DFT results

When TiHfO4 (space group P4/nbm, tetragonal) is calculated with DFT-PBEsol, the volume is 10 Å³/atom. When the neutral point defect V_O (2-fold site) in SnHfSiGeO8 (space group I-4m2, tetragonal) (24-atom supercell) is calculated with DFT (r2SCAN), the largest shift of a host atom is 0.271 Å. We ran DFT (LDA) on the (10-10) face of NiAs-type CuSn (7.1 Å thin film) and found that its work function is 4.5 eV. We ran MACE-MPA-0 (machine-learned potential) on NiPdSi2 (space group Pmm2, orthorhombic) and found that its volume is 13 Å³/atom.